Calculated properties

## Ag1 Pt2 Sn3 Tm1 Zr2 [No. 156]
r²SCAN+rVV10 results
heat of formation: -0.94 eV per atom

## Fe3 Te1 [No. 129]
GGA-PBEsol results
heat of formation: 0.02 eV per atom

## As1 P1 Ru1 [No. 31], gap: HSE06, wavelength: 365, period: 100, width: 30, height: 150
an index that was given by hand results
remark: with an index that was given by hand
wire-grid polarizer extinction ratio at 365 nm: 59.6 dB
wire-grid polarizer transmittance at 365 nm: 57 %
n_film(365 nm): 4.08
imaginary refractive index k of the film at 365 nm: 2.58

## MgTiMoO6 [R3]
r²SCANh results
calculated direct band gap: 3.92 eV
calculated E_gap with SO coupling: 3.77 eV
ρ: 4.27 g cm⁻³
E_compound − E_competing phases: 112 meV/atom

## C2 Nb3 Se1 [No. 194]
linear response in r²SCAN results
e-ph coupling parameter λ from the r²SCAN meta-GGA: 0.47

## C3 Y4(310) surface [No. 220]
r²SCAN results
remark: may be polar
surface formation energy: 1.43 J m-2

## Mg1 S5 [No. 77]
HSE results
calculated direct band gap: 3.20 eV
ρ: 1.16 g cm⁻³
E_compound − E_competing phases: 152 meV/atom

## Ag3 Mg4 Na1 Sb4(210) surface [No. 215]
r²SCAN+rVV10 results
surface formation energy: 0.67 J m-2

## double perovskite La₂NiIrO₆
r²SCAN+U with the gap of HSE06, with independent particles results
imaginary refractive index k of the film at 248 nm: 0.30
n_film(248 nm): 2.47

## Mn1 Rh2 Sc1 [No. 123]
r²SCAN results
remark: the magnetic order is undecided
net spin moment: 1.15 Bohr magnetons per atom

## Al1 Ga1 O5 Ti1 [No. 38]
r²SCAN results
G: 88 GPa
elastic modulus (E): 229 GPa

## Ni1 O2 Pt1 [No. 47], temperature: 300
Boltzmann equation in PET-MAD, on a structure that the potential relaxed and DFT didn't results
mean phonon thermal conductivity κ_ph at 300 K from the Peierls-Boltzmann equation with a learned interatomic potential: 119.16 W/(m K)
largest principal value of the lattice thermal conductivity tensor at 300 K (machine learning interatomic potential, phonon BTE): 143.15 W/(m K)
lattice contribution to the thermal conductivity at 300 K, minimized over direction (Boltzmann equation, ML interatomic potential): 92.51 W/(m K)
max-to-min anisotropy ratio of the phonon thermal conductivity at 300 K from BTE calculations with a machine-learned force field: 1.55
directionally averaged lattice thermal conductivity κ_L of the isotopically pure crystal at 300 K from the phonon BTE with an ML potential: 129.19 W/(m K)
mean relative phonon linewidth at 300 K (BTE, machine-learning potential): 0.33 %